First-principles data

Compound & Case & Method & Remark & Intensity-weighted band centre (harmonic) [1/cm] \\
\hline
α-cristobalite SiO₂(101) with a single-silanol density of 4.9 nm⁻² & band of the bend of CH bonded to two C and Hf (mixed with the C-C stretch of CH bonded to two C and Hf; the 2nd highest in wavenumber of 5 such; 2 modes per cell) at the reacting site after the step O-Hf(C5H5)(NMe2)(OH)* + H2O → O-Hf(C5H5)(OH)2* + HNMe2 (earlier: HfCp(NMe2)3 binds at O-H and loses NMe2 as HNMe2, then H2O replaces the grafted group's NMe2 with OH, releasing HNMe2), A_cell = 1.6 nm² & DFT (PBEsol) & such values missed their lab check in r2SCAN+rVV10; the product may have lower forms & 1047 \\